{"formula": "MnVSbO6", "sg": "P2_1/c", "case": "temperature: 300", "xc": "r2SCAN+U", "four-phonon contribution to the total scattering rate of heat-carrying phonons at 300 K (BTE, r2SCAN+U) [%]": 3.0, "mean free path at which the normalized cumulative κph reaches 0.5 at 300 K in r²SCAN+U BTE calculations [nm]": 38.5}
{"formula": "Gd3CuO6", "sg": "P-1", "case": "temperature: 300", "xc": "r2SCAN+U", "four-phonon contribution to the total scattering rate of heat-carrying phonons at 300 K (BTE, r2SCAN+U) [%]": 14.6, "mean free path at which the normalized cumulative κph reaches 0.5 at 300 K in r²SCAN+U BTE calculations [nm]": 19.5}
{"formula": "zirconium tin oxide (ZrSnO3)", "sg": "R-3", "xc": "r2SCAN+U+rVV10", "four-phonon contribution to the total scattering rate of heat-carrying phonons at 300 K (BTE, r2SCAN+U) [%]": 5.1, "mean free path at which the normalized cumulative κph reaches 0.5 at 300 K in r²SCAN+U BTE calculations [nm]": 117.2, "r2SCAN+U BTE mean phonon thermal conductivity at 300 K neglecting phonon-isotope scattering [W/m-K]": 11.20}
{"formula": "Cu5O2(PO4)2", "sg": "P-1", "case": "temperature: 300", "xc": "r2SCAN+U", "four-phonon contribution to the total scattering rate of heat-carrying phonons at 300 K (BTE, r2SCAN+U) [%]": 27.5, "mean free path at which the normalized cumulative κph reaches 0.5 at 300 K in r²SCAN+U BTE calculations [nm]": 2.5}